Simulation summary

Task: estimate the LDA on PBEsol geometries result for Si randomly substituted for Hf in Hf2Si in I4/mcm, tetragonal (6.2 per 100 lattice sites, or 9% of the Hf sites).
Answer: density of states at the Fermi level 0.43 states/(eV atom)

Task: estimate the PBEsol result for randomly distributed O interstitials in RuSi in Pm-3m, cubic (11.8 per 100 lattice sites) (remark: many defects may have changed form on relaxing; a cell changed shape, which a film might not allow).
Answer: density of states at the Fermi level 0.25 states/(eV atom)

Task: estimate the LDA on PBEsol geometries result for randomly placed Al vacancies in PtAl in P213 (6.2 per 100 lattice sites, or 12% of the Al sites).
Answer: density of states at the Fermi level 0.36 states/(eV atom)

Task: estimate the r²SCAN on PBEsol geometries result for randomly placed interstitial O atoms in MoSi2 in I4/mmm (12.2 per 100 lattice sites) (remark: a cell changed shape, which a film might not allow; not fully relaxed).
Answer: density of states at the Fermi level 0.14 states/(eV atom)

Task: estimate the r²SCAN result for an unsupported (001) film with a thickness of 0.84 nm, made of NiSi in Pnma, orthorhombic (12 atomic layers, both faces Si-terminated and cut 0.59 Å above the next Ni layer, with 5.9 H atoms/nm² adsorbed in an ordered layer on the top face).
Answer: density of states at the Fermi energy per conductor atom 0.377 states/(eV atom)

Task: estimate the PBEsol on rescaled r²SCAN geometries result for an unsupported nanowire of diameter 1.04 nm with its axis along [110], made of Au in Fm-3m, cubic (14 atoms per repeat).
Answer: density of states at the Fermi level 0.423 states/(eV atom)

Q: What does r²SCAN on PBEsol geometries give for randomly distributed O interstitials in TiSi2 in Fddd, orthorhombic (6.2 per 100 lattice sites) (remark: the interstitials may not be on their most stable site)?
A: The density of states at the Fermi level is 0.30 states/(eV atom).

Task: estimate the r²SCAN on PBEsol geometries result for vacancies created by randomly removing Si atoms in NbSi2 in P6_222, hexagonal (12.2 per 100 lattice sites, or 18% of the Si sites) (remark: many defects may have changed form on relaxing; not fully relaxed).
Answer: density of states at the Fermi level 0.43 states/(eV atom)